Calculated properties

rutile germania in P42/mnm, Tc_Ge, q = +1, S = 1, near-C2h point group / PBEsol on HSE06 geometries (remark: the ground state is unsure) / net spin on all the Ge atoms: 0.08 electrons / net spin on all the O atoms: 0.50 electrons / net spin on all the Tc atoms: 1.43 electrons